NiO6SeZn2 [C2/c], at a temperature of 300 K by r2SCAN+U => frequency at which the normalised accumulated lattice thermal conductivity for 100 nm crystallites reaches 50% 74 cm⁻¹, frequency at which the normalised accumulated lattice thermal conductivity for 100 nm crystallites reaches 90% 177 cm⁻¹
InSbSn [P3m1] by r2SCAN => Drude plasma frequency 6.0 eV, rms Fermi velocity 1.08 ×10⁶ m/s, sum of the spin-up and spin-down DOS at the Fermi energy 0.35 per eV per atom, λ_ep 0.65, electron–phonon transport coupling constant λ_tr 0.62, phonon energy at 50% of the integrated transport EPC strength λ_tr 9.2 meV
FNb2O7Sb [Cmmm], holes by r2SCAN + spin-orbit coupling => maximum PF/τ at 300 K 15 ×10¹⁰ W/(m K² s), maximum PF/τ at 600 K 31 ×10¹⁰ W/(m K² s), maximum PF/τ at 900 K 43 ×10¹⁰ W/(m K² s)
LiN3·H2O [P63/mcm] by r2SCAN => E_f -0.54 eV per atom
F8HfSn2 [C2/m], holes by r2SCAN + spin-orbit coupling => S at carrier concentration 1e+18 cm⁻³ and T = 300 K 584 μV K⁻¹, S at carrier concentration 1e+19 cm⁻³ and T = 300 K 387 μV K⁻¹, S at carrier concentration 1e+20 cm⁻³ and T = 300 K 200 μV K⁻¹, S at carrier concentration 1e+21 cm⁻³ and T = 300 K 83 μV K⁻¹
PPdRu [F-43m] by r2SCAN => Drude plasma frequency 6.3 eV, rms Fermi velocity 0.77 ×10⁶ m/s, Allen–Dynes logarithmically averaged phonon energy 20 meV, λ-weighted rms phonon frequency √⟨ω²⟩ 26 meV, electron-phonon coupling constant λ times mean square phonon energy 140 meV², phonon energy ħω where cumulative λ(ω) reaches λ/2 20 meV
CuLa2O6Rh [R-3], at a temperature of 300 K by r2SCAN => κ_ph ∥ a 1.9 W/m·K, lattice thermal conductivity along the b axis 1.9 W/m·K, κ_L along c 1.6 W/m·K
ZnC4N2H4I2 [P21/m] by HSE06 => electronic dielectric constant 3.24, n 1.80, linear birefringence 0.216, normal-incidence reflectivity from ε_∞ 0.082, electronic contribution to the polarizability 21.8 Å³ per formula unit
La2Bi2Ti3O12 [Fmm2] by r2SCAN => V/N 12.8 Å3/atom
Sr2YCu2GaO7 [Ima2], at 600 K by r2SCAN => upper cut-off frequency enclosing 50% of the integrated spectral thermal conductivity κ(ω) 72 cm⁻¹, upper cut-off frequency enclosing 90% of the integrated spectral thermal conductivity κ(ω) 486 cm⁻¹
H10Mg3Rb4 [Cmce], conduction electrons by HSE06 + spin-orbit coupling => S at carrier concentration 1e+18 cm⁻³ and T = 600 K -595 μV K⁻¹, S at carrier concentration 1e+19 cm⁻³ and T = 600 K -398 μV K⁻¹, S at carrier concentration 1e+20 cm⁻³ and T = 600 K -217 μV K⁻¹, S at carrier concentration 1e+21 cm⁻³ and T = 600 K -70 μV K⁻¹
GdUH2I4 [P-6m2], at 300 K by r2SCAN+rVV10 => upper cut-off frequency enclosing 50% of the integrated spectral thermal conductivity κ(ω) 46 cm⁻¹, upper cut-off frequency enclosing 90% of the integrated spectral thermal conductivity κ(ω) 84 cm⁻¹
tricadmium silicate [P4/nmm] by r2SCAN => static k value 15.9
Na2PdSe2 [Cmc21], at a temperature of 300 K by r2SCAN => frequency at which the normalised accumulated lattice thermal conductivity for 100 nm crystallites reaches 50% 54 cm⁻¹, frequency at which the normalised accumulated lattice thermal conductivity for 100 nm crystallites reaches 90% 113 cm⁻¹
Ba2Li3N4Ta [C2/c] by r2SCAN => vibrational free energy F_vib at T = 50 K 59 meV atom⁻¹, vibrational free energy F_vib at T = 100 K 57 meV atom⁻¹, vibrational free energy F_vib at T = 200 K 44 meV atom⁻¹, vibrational free energy F_vib at T = 298 K 23 meV atom⁻¹, vibrational free energy F_vib at T = 600 K -78 meV atom⁻¹, vibrational free energy F_vib at T = 1000 K -268 meV atom⁻¹
P2PdS6 [C2] by r2SCAN and r2SCAN+rVV10 (remark: signs depend on the cell's orientation) => r61 -4.59 pm/V, r12 -4.47 pm/V, r22 3.87 pm/V, r32 -1.81 pm/V, r43 -0.91 pm/V, r52 -0.22 pm/V